{"compound": "unfunctionalized (10-10) face of ZnO in the wurtzite structure", "system": "N atom (in C4H13N2Si; bonded to 2 C and Si) of the adsorbed product of the step SiH(NMe2)3 → SiH(NMe2)2* + NMe2*, coverage 0.75 per nm²", "method": "r2SCAN ΔSCF on r2SCAN+rVV10 geometries", "remark": "not checked against measurements; the product may have lower forms", "core-level N 1s binding-energy shift (relative to N bonded to 2 C and Si in gaseous SiH(NMe2)3) [eV]": 0.79, "initial-state part of the N 1s shift (relative to N bonded to 2 C and Si in gaseous SiH(NMe2)3) [eV]": 1.86, "final-state (screening) part of the N 1s shift (relative to N bonded to 2 C and Si in gaseous SiH(NMe2)3) [eV]": -1.07}